Computed values

We ran r2SCAN on SrV10O15 (space group #64) (+2% uniaxial strain along [010]) (remark: doubtful) and found that its net magnetization is 0.20 μB per atom. We ran r2SCAN on SrAl2ZrO6 (space group #155) (on the lattice of BaAl2ZrO6) (remark: doubtful) and found that its hole eff. mass (directional harmonic avg.) is 1.653 m_0. We ran N12 on Sr2BiSbO6 (space group R-3) and found that its CBM effective mass is 0.48 m_0. When B8 magnesium telluride (+1.5% biaxial strain in the (0001) plane) is calculated with HSE06, the strain perpendicular to the (0001) plane is -0.819 %. We ran WC on CoAuAgIn (space group #119) (at 6 GPa) and found that its net magnetization is 0.00 μB per atom. When MgScPd2 (space group Cmmm) is calculated with r2SCAN, the formation energy from the elements is -0.83 eV/atom. We ran HSE06 on GeIrF6 (space group #148) (remark: doubtful: it includes the strain energy of another functional's geometry) and found that its formation energy from the elements is -1.75 eV/atom. We ran PBEsol on UIrSi (space group Pnma) (+1.5% biaxial strain in the (001) plane) and found that its cell length a is 6.711 angstrom, its b is 4.288 angstrom, its cell parameter along the c axis is 7.306 angstrom, its ρ is 14.48 g/cm^3, its mean nearest-neighbor separation is 2.586 angstrom and its shortest bond length from U to its first coordination sphere is 2.788 angstrom. We ran LDA on Sc2GaZn (space group #225) and found that its lowest Γ-point phonon frequency excluding acoustic modes (imaginary reported as negative) is 158.0 cm⁻¹. We ran r²SCANh on Mg2Cd5S5Se2 (space group Cm) and found that its E_onset (α = 10 μm⁻¹) is 3.623 eV, its reflectance R at λ = 589 nm is 16.98 %, its index of refraction n for 589 nm light is 2.402, its imaginary refractive index (589 nm) is 0.002, its index of refraction n for 193 nm light is 2.576 and its imaginary refractive index (193 nm) is 1.561. When In2AlGaS4 (space group P1) (on the lattice of In2AlGaSe4) is calculated with HSE06, the theoretical Eg (direct) is 1.868 eV and the median optical excitation energy is 4.563 eV. When Mn5Fe2Ni7 (space group P4/mmm) (+3.6% biaxial strain in the (001) plane) is calculated with PBEsol, the DOS within ~0.4 eV of EF is 0.902 states/eV per atom, the spin polarisation in the vicinity of the Fermi level is -31.80 %, the highest spin magnetic moment among all atomic sites is 3.510 μB, the strain energy is 22.03 meV/atom and the avg. in-plane stress (+ = tension) is 8.946 GPa. We ran rigid-ion Morse (force field) on Ni2GeO4 (space group Fd-3m) (+3% uniaxial strain along [110]) and found that its strain energy is 6.625 meV/atom and its uniaxial normal stress (compression negative) is 6.865 GPa. When C10H6O2 (space group #2) is calculated with r²SCAN+D3(BJ)+SOC (remark: doubtful), the hole eff. mass (directional harmonic avg.) is 1.847 m_0. We ran r2SCAN on ScPtAuAl (space group F-43m) and found that its ρ is 11.48 g/cm^3, its mean nearest-neighbor separation is 2.793 angstrom, its cell length a is 6.451 angstrom and its ⟨dNN⟩ (Au site, 8-fold coordination) is 2.793 angstrom. When NbMoSe4 (space group P-3m1) is calculated with rev-vdW-DF2, the formation energy from the elements is -0.77 eV/atom.